{"formula": "SnMgGeO3", "sg": "No. 8", "xc": "SevenNet-l3i5 (machine-learned potential)", "remark": "doubtful: it relaxed to a cell whose proportions differ from the given one's by over 8%", "highest zone-centre vibration of the computed cell [cm⁻¹]": 556.4}
{"formula": "NiCoPdFeMn2", "sg": "No. 107", "xc": "SevenNet-l3i5 (machine-learned potential)", "remark": "doubtful: it relaxed to a cell whose proportions differ from the given one's by over 8%", "highest zone-centre vibration of the computed cell [cm⁻¹]": 395.9, "energy of mixing from Mn2FePdNi2 and Mn2FePdCo2 in the P4mm structure [meV/atom]": 13.24}